HSE06 run on 4H-silicon carbide [P63mc, no. 186], aluminum-for-carbon substitution (AlC), on the quasi-cubic site of C, net spin 2 μB at charge +3 and 1 μB at charge +2 (remark: the spin is unsure; the same atoms are lower as another defect) finished: mass-weighted displacement ΔQ between the charge states (+3/+2) = 1.16 amu^½ Å, largest displacement of an atom between the charge states (+3/+2) = 0.15 Å
r2SCAN molecular dynamics run on copper (111) after deposition of 9.1 Cl per nm² onto the bare surface, one impact of a neutral 15 eV Ar atom, incident along the normal, on a line that passes 0.84 Å from Cl 1.6 Å above the top and 0.17 Å from Cu 0.4 Å below the top, slab at 0 K, depths below the host's highest atom, negative above it (remark: the total energy wasn't well conserved; one trajectory, not a mean) finished: kinetic energy of the slab (at 1.3 fs) = 0.00 eV, kinetic energy of the slab (at 8.9 fs) = 0.00 eV, kinetic energy of the slab (at 16.6 fs) = 0.02 eV, kinetic energy of the slab (at 24.9 fs) = 0.65 eV, kinetic energy of the slab (at 31.1 fs) = 3.00 eV, kinetic energy of the slab (at 38.7 fs) = 5.86 eV
r2SCAN on HSE06 geometries run on alpha-Al2O3 [R-3c], Cr on Al's site, charge +1, spin 1, about C1 symmetry, nucleus: Al with 6 O at 1.85 to 1.96 Å, 3.26 Å from the atom with the most spin, mean of 2 alike (remark: the isotropic part lacks core polarization) finished: isotropic ²⁷Al hyperfine coupling a = 4.95 MHz, axial ²⁷Al hyperfine coupling b (A∥ = a + 2b) = 0.83 MHz
r2SCAN with HSE06 band edges run on Al7BN8 [Cm], interstitial Ru, an ordered alloy, with the pure elements as reservoirs (remark: a lower state may be missing; not checked against measurements) finished: formation energy with Fermi level in mid gap = 4.79 eV, most stable charge with Fermi level in mid gap = 0.00 e